Simulation summary

Task: estimate the r2SCAN+U result for rhombohedral BiNi$_2$ScO$_6$ in R3.
Answer: mean on-site interatomic force constant (IFC) for Bi 446 N/m, mean on-site interatomic force constant (IFC) for Ni 194 N/m, mean on-site interatomic force constant (IFC) for Sc 220 N/m and mean on-site interatomic force constant (IFC) for O 186 N/m

Task: estimate the r2SCAN+rVV10 result for Ag2Ga2TeSe3 in C2.
Answer: mean on-site interatomic force constant (IFC) for Ag 51 N/m, mean on-site interatomic force constant (IFC) for Ga 145 N/m, mean on-site interatomic force constant (IFC) for Te 130 N/m and mean on-site interatomic force constant (IFC) for Se 130 N/m

Task: estimate the r2SCAN+rVV10 result for Rb3PS4 in Pnma.
Answer: mean on-site interatomic force constant (IFC) for Rb 32 N/m, mean on-site interatomic force constant (IFC) for P 371 N/m and mean on-site interatomic force constant (IFC) for S 130 N/m

Q: What does r2SCAN+rVV10 give for orthorhombic BaYCuTe$_2$Se in Cmcm?
A: The mean on-site interatomic force constant (IFC) for Ba is 60 N/m, the mean on-site interatomic force constant (IFC) for Y is 107 N/m, the mean on-site interatomic force constant (IFC) for Cu is 43 N/m, the mean on-site interatomic force constant (IFC) for Te is 91 N/m and the mean on-site interatomic force constant (IFC) for Se is 97 N/m.

Task: estimate the r²SCAN result for pyrite-type CdS$_2$.
Answer: mean on-site interatomic force constant (IFC) for Cd 68 N/m and mean on-site interatomic force constant (IFC) for S 141 N/m

Task: estimate the r²SCAN result for orthorhombic Ti$_4$GaC$_2$ in Cmcm.
Answer: mean on-site interatomic force constant (IFC) for Ti 223 N/m, mean on-site interatomic force constant (IFC) for Ga 151 N/m and mean on-site interatomic force constant (IFC) for C 222 N/m

Task: estimate the r²SCAN result for hexagonal BaCu(CO$_3$)F$_2$ in P6$_3$/m.
Answer: mean on-site interatomic force constant (IFC) for Ba 80 N/m, mean on-site interatomic force constant (IFC) for Cu 198 N/m, mean on-site interatomic force constant (IFC) for C 892 N/m, mean on-site interatomic force constant (IFC) for O 396 N/m and mean on-site interatomic force constant (IFC) for F 93 N/m

Task: estimate the r²SCAN result for monoclinic BaAg(CO$_3$)$_2$ in C2/c.
Answer: mean on-site interatomic force constant (IFC) for Ag 123 N/m, mean on-site interatomic force constant (IFC) for Ba 104 N/m, mean on-site interatomic force constant (IFC) for C 817 N/m and mean on-site interatomic force constant (IFC) for O 358 N/m

Task: estimate the r²SCAN result for hexagonal Na$_6$BeS$_4$ in P6$_3$mc.
Answer: mean on-site interatomic force constant (IFC) for Na 42 N/m, mean on-site interatomic force constant (IFC) for Be 98 N/m and mean on-site interatomic force constant (IFC) for S 90 N/m

Q: What does r²SCAN give for orthorhombic Sn(PO$_4$)F in Pnma?
A: The mean on-site interatomic force constant (IFC) for Sn is 488 N/m, the mean on-site interatomic force constant (IFC) for P is 1023 N/m, the mean on-site interatomic force constant (IFC) for O is 372 N/m and the mean on-site interatomic force constant (IFC) for F is 134 N/m.

Q: What does r²SCAN give for orthorhombic BBN in Cmc2$_1$?
A: The mean on-site interatomic force constant (IFC) for Ba is 146 N/m, the mean on-site interatomic force constant (IFC) for Bi is 197 N/m, the mean on-site interatomic force constant (IFC) for Nb is 476 N/m and the mean on-site interatomic force constant (IFC) for O is 181 N/m.

Task: estimate the r²SCAN result for L12 TaCo$_3$.
Answer: mean on-site interatomic force constant (IFC) for Ta 201 N/m and mean on-site interatomic force constant (IFC) for Co 164 N/m

Q: What does r²SCAN give for monoclinic NiTi$_2$S$_4$ in C2/m?
A: The mean on-site interatomic force constant (IFC) for Ni is 66 N/m, the mean on-site interatomic force constant (IFC) for Ti is 132 N/m and the mean on-site interatomic force constant (IFC) for S is 152 N/m.

Task: estimate the r²SCAN result for tetragonal TaVO$_5$ in P4/n.
Answer: mean on-site interatomic force constant (IFC) for Ta 480 N/m, mean on-site interatomic force constant (IFC) for V 764 N/m and mean on-site interatomic force constant (IFC) for O 250 N/m

Q: What does r²SCAN give for monoclinic BaCaSbF$_7$ in P2$_1$/c?
A: The mean on-site interatomic force constant (IFC) for Ba is 92 N/m, the mean on-site interatomic force constant (IFC) for Ca is 136 N/m, the mean on-site interatomic force constant (IFC) for Sb is 275 N/m and the mean on-site interatomic force constant (IFC) for F is 78 N/m.

Q: What does r2SCAN+rVV10 give for rhombohedral MgSb$_2$Te$_4$ in R-3m?
A: The mean on-site interatomic force constant (IFC) for Mg is 47 N/m, the mean on-site interatomic force constant (IFC) for Sb is 73 N/m and the mean on-site interatomic force constant (IFC) for Te is 67 N/m.